Calculated properties

Crystal	Case	Method	Remark	Result
a-Ga2O3	O atom (bonded to 4 Ga; 3.70 Å from the defect) at an O vacancy (charge +2; the missing O was bonded to 3 Ga; nearest metals Ga at 1.9 Å, Ga at 2.4 Å, Ga at 2.7 Å, Ga at 3.0 Å and Ga at 3.2 Å)	r2SCAN	such values missed their lab check; a learned potential made the glass	quadrupole coupling C_Q of ¹⁷O -2.59 MHz; field-gradient asymmetry η 0.65
amorphous gallium zinc oxide with an atomic Ga:Zn ratio of 2:1	O atom (bonded to 1 Ga and 3 Zn; 3.46 Å from the defect) at an O vacancy with one H 2.5 Å away (charge -1; as H on metal; the missing O was bonded to 2 Ga and 2 Zn; the metals nearest to the vacant site are Zn at 1.6 Å, Ga at 2.1 Å, Ga at 2.2 Å, Zn at 2.4 Å and Ga at 3.6 Å)	LAK on r2SCAN geometries	such values missed their lab check; a learned potential made the glass; metals trap two of the electrons	quadrupole coupling C_Q of ¹⁷O 1.00 MHz
amorphous gallium zinc oxide with an atomic Ga:Zn ratio of 1:1	O atom (bonded to 2 Ga and 1 Zn at 1.80 to 2.05 Å), pristine structure from quench run 6	HSE06 on r2SCAN geometries	such values missed their lab check; a learned potential made the glass	quadrupole coupling C_Q of ¹⁷O 5.13 MHz
amorphous gallium zinc oxide with an atomic Ga:Zn ratio of 5:1	O atom (bonded to 2 Ga and 2 Zn; 3.74 Å from the defect) at interstitial H (charge -1; as H on metal; nearest metals Zn at 1.7 Å, Ga at 1.7 Å, Zn at 2.8 Å, Ga at 3.1 Å and Ga at 3.1 Å)	r2SCAN	such values missed their lab check; a learned potential made the glass; usually not the lowest form at this charge	quadrupole coupling C_Q of ¹⁷O -3.07 MHz; field-gradient asymmetry η 0.72
a-In–Ga–Zn–O with cation ratio In:Ga:Zn = 1:4:1	O atom (bonded to 3 Ga; 3.72 Å from the defect) at interstitial H (charge +1; as a hydroxyl; nearest metals Zn at 2.5 Å, Ga at 2.5 Å, Ga at 2.6 Å, Zn at 2.6 Å and Ga at 2.7 Å)	r2SCAN	such values missed their lab check; a learned potential made the glass	quadrupole coupling C_Q of ¹⁷O 5.27 MHz; field-gradient asymmetry η 0.58
amorphous indium zinc oxide with an atomic In:Zn ratio of 2:1	O atom (bonded to 4 Zn; 3.96 Å from the defect) at interstitial H (charge +1; as a hydroxyl; nearest metals Zn at 2.4 Å, In at 2.6 Å, In at 2.7 Å, In at 2.7 Å and Zn at 3.0 Å)	LAK on r2SCAN geometries	such values missed their lab check; a learned potential made the glass; includes a lasting rearrangement of the glass	quadrupole coupling C_Q of ¹⁷O 3.16 MHz
amorphous indium zinc oxide with an atomic In:Zn ratio of 5:1	O atom (bonded to 3 In; 3.37 Å from the defect) at an O vacancy (charge +2; the missing O was bonded to 3 In; nearest metals In at 2.3 Å, In at 2.5 Å, In at 2.8 Å, In at 3.2 Å and In at 3.2 Å)	HSE06 on r2SCAN geometries	such values missed their lab check; a learned potential made the glass	quadrupole coupling C_Q of ¹⁷O 5.08 MHz
a-In–Ga–Zn–O with cation ratio In:Ga:Zn = 3:2:1	O atom (bonded to 2 In and 2 Ga; 3.03 Å from the defect) at an O vacancy holding two H (charge +2; as one H on metal and a hydroxyl; the missing O was bonded to 1 In, 1 Ga and 1 Zn; nearest metals Zn at 1.9 Å, Ga at 1.9 Å, In at 2.3 Å, Ga at 3.3 Å and In at 3.7 Å)	HSE06 on r2SCAN geometries	such values missed their lab check; a learned potential made the glass	quadrupole coupling C_Q of ¹⁷O 3.16 MHz
a-In–Ga–Zn–O with cation ratio In:Ga:Zn = 2:3:1	O atom (bonded to 3 Ga at 1.87 to 1.92 Å), pristine structure from quench run 8	HSE06 on r2SCAN geometries	such values missed their lab check; a learned potential made the glass	quadrupole coupling C_Q of ¹⁷O 5.74 MHz
a-In–Ga–Zn–O with cation ratio In:Ga:Zn = 3:1:2	O atom (bonded to 2 In, 1 Ga and 1 Zn; 3.37 Å from the defect) at interstitial H (charge -1; as a hydroxyl; nearest metals Ga at 2.6 Å, In at 2.7 Å, In at 2.7 Å, Zn at 2.8 Å and Zn at 2.8 Å)	HSE06 on r2SCAN geometries	such values missed their lab check; a learned potential made the glass; metals trap two of the electrons, and in HSE06 such forms are almost never as stable as charge +1; includes a lasting rearrangement of the glass	quadrupole coupling C_Q of ¹⁷O 2.15 MHz
amorphous indium gallium oxide with an atomic In:Ga ratio of 3:1	O atom (bonded to 4 In; 3.79 Å from the defect) at an O vacancy (charge +2; the missing O was bonded to 3 In; nearest metals In at 2.4 Å, In at 2.6 Å, In at 2.8 Å, In at 2.8 Å and Ga at 2.9 Å)	LAK on r2SCAN geometries	such values missed their lab check; a learned potential made the glass	quadrupole coupling C_Q of ¹⁷O 2.82 MHz
amorphous gallium zinc oxide with an atomic Ga:Zn ratio of 1:2	O atom (bonded to 1 Ga and 2 Zn at 1.80 to 1.96 Å), pristine structure from quench run 3	HSE06 on r2SCAN geometries	such values missed their lab check; a learned potential made the glass	quadrupole coupling C_Q of ¹⁷O 4.93 MHz
underdense amorphous InGaZnO4 of density 5.24 g/cm³	O atom (bonded to 1 In, 1 Ga and 1 Zn; 2.84 Å from the defect) at an O vacancy with one H 2.5 Å away (charge -1; as H on metal; the missing O was bonded to 1 In and 2 Zn; the metals nearest to the vacant site are Zn at 1.2 Å, In at 1.9 Å, Zn at 2.8 Å, Ga at 3.1 Å and Ga at 3.4 Å)	HSE06 on r2SCAN geometries	such values missed their lab check; a learned potential made the glass; metals trap two of the electrons, and in HSE06 such forms are almost never as stable as charge +1	quadrupole coupling C_Q of ¹⁷O 5.13 MHz
a-In–Ga–Zn–O with cation ratio In:Ga:Zn = 2:1:2	O atom (bonded to 2 In and 1 Zn; to 2 In and 2 Zn without the defect; 3.98 Å from the defect) at interstitial H (charge -1; as a hydroxyl; nearest metals Zn at 2.3 Å, Zn at 2.4 Å, In at 2.4 Å, Zn at 2.5 Å and Ga at 3.3 Å)	HSE06 on r2SCAN geometries	such values missed their lab check; a learned potential made the glass; it may ionize in a larger cell; metals trap two of the electrons, and in HSE06 such forms are almost never as stable as charge +1	quadrupole coupling C_Q of ¹⁷O 4.16 MHz
a-In–Ga–Zn–O with cation ratio In:Ga:Zn = 5:1:6	O atom (bonded to 2 In and 1 Zn; 2.73 Å from the defect) at an O vacancy with one H 2.1 Å away (charge -1; as H on metal; the missing O was bonded to 2 In and 2 Zn; the metals nearest to the vacant site are In at 1.4 Å, Zn at 2.2 Å, Zn at 2.6 Å, Zn at 2.7 Å and In at 2.7 Å)	r2SCAN	such values missed their lab check; a learned potential made the glass; the structure isn't a minimum in HSE06; it may ionize in a larger cell; metals trap two of the electrons, and in HSE06 such forms are almost never as stable as charge +1	quadrupole coupling C_Q of ¹⁷O 4.17 MHz; field-gradient asymmetry η 0.09
amorphous In-Ga oxide (In:Ga = 1:5)	O atom (bonded to 1 In and 2 Ga at 1.81 to 2.12 Å), defect-free, quenched sample 4	r2SCAN	such values missed their lab check; a learned potential made the glass	quadrupole coupling C_Q of ¹⁷O 5.81 MHz; field-gradient asymmetry η 0.37
a-In–Ga–Zn–O with cation ratio In:Ga:Zn = 1:2:1	O atom (bonded to 2 Ga and 1 Zn; 3.36 Å from the defect) at an O vacancy holding one H (charge -1; as H on metal; the missing O was bonded to 1 In, 1 Ga and 1 Zn; nearest metals Ga at 1.6 Å, Zn at 1.7 Å, In at 2.5 Å, Zn at 3.2 Å and Ga at 3.2 Å)	r2SCAN	such values missed their lab check; a learned potential made the glass; metals trap two of the electrons, and in HSE06 such forms are almost never as stable as charge +1	quadrupole coupling C_Q of ¹⁷O 6.44 MHz; field-gradient asymmetry η 0.37
amorphous In-Ga oxide (In:Ga = 2:1)	O atom (bonded to 2 In and 1 Ga at 1.91 to 2.12 Å), defect-free, quenched sample 5	HSE06 on r2SCAN geometries	such values missed their lab check; a learned potential made the glass	quadrupole coupling C_Q of ¹⁷O 3.24 MHz
amorphous indium zinc oxide with an atomic In:Zn ratio of 1:2	O atom (bonded to 4 Zn; 2.63 Å from the defect) at interstitial H (charge -1; as a hydroxyl; nearest metals Zn at 2.2 Å, In at 2.5 Å, Zn at 2.5 Å, Zn at 2.6 Å and Zn at 2.7 Å)	r2SCAN	such values missed their lab check; a learned potential made the glass; it may ionize in a larger cell; metals trap two of the electrons, and in HSE06 such forms are almost never as stable as charge +1; includes a lasting rearrangement of the glass	quadrupole coupling C_Q of ¹⁷O -2.97 MHz; field-gradient asymmetry η 0.50
a-In–Ga–Zn–O with cation ratio In:Ga:Zn = 1:3:6	O atom (bonded to 2 Ga and 1 Zn; 2.77 Å from the defect) at interstitial H (charge -1; as a hydroxyl; nearest metals Zn at 2.4 Å, Zn at 2.4 Å, Ga at 2.6 Å, In at 2.7 Å and Ga at 3.0 Å)	LAK on r2SCAN geometries	such values missed their lab check; a learned potential made the glass; metals trap two of the electrons, and in HSE06 such forms are almost never as stable as charge +1; includes a lasting rearrangement of the glass	quadrupole coupling C_Q of ¹⁷O 5.07 MHz
a-In–Ga–Zn–O with cation ratio In:Ga:Zn = 5:1:3	O atom (bonded to 3 In and 1 Zn; 2.74 Å from the defect) at an O vacancy holding one H (charge -1; as H on metal; the missing O was bonded to 1 In, 1 Ga and 1 Zn; nearest metals Zn at 1.5 Å, In at 2.1 Å, Ga at 2.5 Å, Zn at 3.3 Å and Zn at 3.4 Å)	LAK on r2SCAN geometries	such values missed their lab check; a learned potential made the glass; it may ionize in a larger cell; metals trap two of the electrons, and in HSE06 such forms are almost never as stable as charge +1	quadrupole coupling C_Q of ¹⁷O 1.96 MHz
amorphous indium gallium oxide with an atomic In:Ga ratio of 1:2	O atom (bonded to 2 In and 1 Ga; 2.41 Å from the defect) at an O vacancy with one H 2.7 Å away (charge -1; as H on metal; the missing O was bonded to 1 In and 2 Ga; the metals nearest to the vacant site are Ga at 0.8 Å, In at 2.3 Å, Ga at 2.8 Å, Ga at 3.2 Å and Ga at 3.5 Å)	LAK on r2SCAN geometries	such values missed their lab check; a learned potential made the glass; metals trap two of the electrons, and in HSE06 such forms are almost never as stable as charge +1	quadrupole coupling C_Q of ¹⁷O -3.32 MHz
amorphous gallium zinc oxide with an atomic Ga:Zn ratio of 1:5	O atom (bonded to 4 Zn; 2.80 Å from the defect) at interstitial H (charge +1; as a hydroxyl; nearest metals Zn at 2.4 Å, Zn at 2.5 Å, Zn at 2.6 Å, Zn at 2.8 Å and Zn at 2.8 Å)	LAK on r2SCAN geometries	such values missed their lab check; a learned potential made the glass	quadrupole coupling C_Q of ¹⁷O 1.91 MHz
amorphous indium zinc oxide with an atomic In:Zn ratio of 1:5	O atom (bonded to 4 Zn; 3.22 Å from the defect) at interstitial H (charge -1; as H on metal; nearest metals Zn at 1.6 Å, Zn at 1.7 Å, Zn at 2.9 Å, Zn at 3.2 Å and Zn at 3.2 Å)	r2SCAN	such values missed their lab check; a learned potential made the glass; usually not the lowest form at this charge; includes a lasting rearrangement of the glass; the sign means little, as η is near 1	quadrupole coupling C_Q of ¹⁷O -1.22 MHz; field-gradient asymmetry η 0.90
a-In–Ga–Zn–O with cation ratio In:Ga:Zn = 4:1:1	O atom (bonded to 4 In; to 3 In without the defect; 2.77 Å from the defect) at an O vacancy holding one H (charge -1; as H on metal; the missing O was bonded to 4 In; nearest metals In at 1.9 Å, In at 1.9 Å, In at 2.2 Å, In at 2.7 Å and In at 3.9 Å)	LAK on r2SCAN geometries	such values missed their lab check; a learned potential made the glass; it may ionize in a larger cell; metals trap two of the electrons, and in HSE06 such forms are almost never as stable as charge +1	quadrupole coupling C_Q of ¹⁷O 2.76 MHz
a-In–Ga–Zn–O with cation ratio In:Ga:Zn = 10:1:1	O atom (bonded to 4 In and 1 Zn; to 3 In without the defect; 3.55 Å from the defect) at an O vacancy holding one H (charge -1; as H on metal; the missing O was bonded to 2 In and 1 Ga; nearest metals In at 1.6 Å, In at 2.1 Å, Ga at 2.4 Å, Zn at 3.6 Å and In at 3.9 Å)	LAK on r2SCAN geometries	such values missed their lab check; a learned potential made the glass; it may ionize in a larger cell; metals trap two of the electrons, and in HSE06 such forms are almost never as stable as charge +1	quadrupole coupling C_Q of ¹⁷O 3.76 MHz
a-In–Ga–Zn–O with cation ratio In:Ga:Zn = 3:1:1	O atom (bonded to 3 In; 2.96 Å from the defect) at an O vacancy holding two H (charge +2; as one H on metal and a hydroxyl; the missing O was bonded to 1 In and 2 Ga; nearest metals Ga at 1.9 Å, Ga at 2.2 Å, In at 2.8 Å, In at 3.4 Å and In at 3.5 Å)	r2SCAN	such values missed their lab check; a learned potential made the glass	quadrupole coupling C_Q of ¹⁷O 5.22 MHz; field-gradient asymmetry η 0.46
amorphous In-Ga-Zn oxide (In:Ga:Zn = 2:1:3)	O atom (bonded to 3 In and 1 Zn; 3.37 Å from the defect) at interstitial H (charge -1; as H on metal; nearest metals Zn at 1.7 Å, Ga at 1.8 Å, In at 2.6 Å, Ga at 3.0 Å and Zn at 3.0 Å)	LAK on r2SCAN geometries	such values missed their lab check; a learned potential made the glass; usually not the lowest form at this charge; the sign means little, as η is near 1	quadrupole coupling C_Q of ¹⁷O -1.96 MHz